First-principles data

non-crystalline InGaZnO4, Zn atom (neighbours O at 1.90, 1.97, 1.97 and 2.02 Å; nearest metal Ga at 2.97 Å), no defects, quench #6 | r2SCAN ΔSCF (remark: not checked against measurements; a learned potential made the glass) | core-level Zn 2p binding-energy shift (relative to its element's mean in the defect-free film) -0.52 eV